{"formula": "Zn4Pt5Sc", "sg": "P4/mmm", "case": "(110)-oriented surface, 6.1 Å thick", "xc": "HSE06 hybrid DFT", "remark": "doubtful: it includes the strain energy of another functional's geometry", "surface energy [J/m²]": 1.5}
{"formula": "Pd6La2P", "sg": "R-3m", "case": "(0001)-oriented surface, 22.6 Å thick", "xc": "r²SCAN+SOC", "density of states within about 0.2 eV of the Fermi level [states/eV per atom]": 0.471}